- Ge<sub>2</sub>STe(010) (Cm), film thickness 6.0 Å: PBEsol mean distance to the closest neighbouring atom 2.485 angstrom, film thickness t from the outermost nuclear positions 4.141 angstrom, separation of the closest pair of atoms 2.227 angstrom